Calculated properties

[r2SCAN+D4] GaAlAsSb in P3m1: volume per atom = 25.5 Å³/atom
[LDA] strontium magnesium selenide (SrMgSe₂) in R-3m, +1% biaxial strain in the (0001) plane: volume per atom = 24.3 Å³/atom